{"formula": "single Co adatom on Pt-substituted Cu(100) (Pt in 1/4 of the top layer)", "xc": "RPBE", "remark": "the same calculation in r2SCAN+rVV10 missed its lab check on metal adatoms; the added element's arrangement is assumed", "adsorption energy relative to the free atom (negative = bound) [eV]": -2.819}